Computed values

formula & space group & case & functional & lowest optical phonon at the zone centre (negative if imaginary) [cm⁻¹] \\
\hline
Ca2AuCu & P4/mmm & - & optPBE-vdW & 45.54 \\
cubic IrCo$_7$ & #225 & on the lattice of IrRh7 & GGA-PBEsol & -63.66 \\
trigonal PdAuAgIn$_2$ & #156 & on the lattice of NiAuAgIn2 & r²SCAN & 66.62 \\
tetragonal PbZn$_3$O$_4$ & #115 & - & GGA-PBEsol & 31.71 \\